Computed values

| crystal | space group | case | method | remark | result |
|---|---|---|---|---|---|
| NbW₇ | R3̄m | neutral Nb vacancy defect, 32 atoms per supercell | DFT-r2SCAN | - | DOS near EF (about ±0.4 eV) 0.458 states/eV per atom |
| CsRbBi₂S₄ | C2 | (100)-oriented surface, film thickness 11.8 Å | DFT-PBEsol | - | ionization potential 5.0 eV |
| BaGa₃ | - | thin (101̄1)-oriented layer, t ≈ 7 Å, outermost Ga atoms replaced with Sn | DFT-HSE06 | - | work function 3.6 eV |
| Ti₂Pt₃Zn₂ | R3̄m | - | DFT-HSE06 | - | DOS near EF (about ±0.2 eV) 0.378 states/eV per atom |
| FeCoNi₂ | P3̄m1 | - | HISS | doubtful: the run may have ended in a false, metastable or unconverged electronic or spin state | maximum site-projected spin moment 3.187 μB |
| CrB-type ScSi | - | Ca at the Sc position, substituted fraction x = 1/14 | PET-OMat-S (machine-learned potential) | - | substitutional energy 1.2 eV |
| V₆WO₁₂ | R3̄ | (101̄1)-oriented surface, film thickness 11.2 Å | DFT-PBEsol | - | computed energy band gap 0.0 eV |
| V₂MoFe | Fm3̄m | - | DFT-PBEsol | doubtful | mean Fermi speed 2.345 10⁵ m/s |
| WSnS₂Te₂ | Cm | As at the Te position (9-fold site), substituted fraction x = 1/12 | rVV10 | doubtful | substitutional energy 0.2 eV |
| Pt₂Ag₅ | - | thin (100)-oriented layer, approx. thickness: 9 Å, orientation: {310} (parent cubic basis), substitution: Li for outermost Ag | DFT-PBEsol | - | work function 4.6 eV |
| MgRhCuSn | F4̄3m | (110)-oriented surface, film thickness 11.1 Å | vdW-DF-cx | - | DOS near EF (about ±0.2 eV) 0.431 states/eV per atom |
| CoTe | P4/nmm | - | r²SCAN+rVV10 | - | unit-cell parameter a 3.711 angstrom; lattice constant c 6.042 angstrom |
| Co5Si3 | P63/mcm | Fe substituting for Co (8-fold site), 1 in 20 | DFT-r2SCAN | doubtful: the cells may be in different spin or electronic states, so their differences needn't come from the stated change | substitutional energy -0.1 eV |
| Cu₃BiS₄ | Pmn2₁ | (010)-oriented surface, film thickness 13.0 Å | DFT-r2SCAN | - | computed energy band gap 0.0 eV |
| Sc₂MnRh₃ | Cmmm | (010)-oriented surface, film thickness 6.6 Å | DFT-PBEsol | - | surface energy γ 1.9 J m-2 |
| LaPo | Fm3̄m | neutral Po vacancy defect, 32 atoms per supercell | DFT-r2SCAN | - | DOS near EF (about ±0.4 eV) 0.789 states/eV per atom |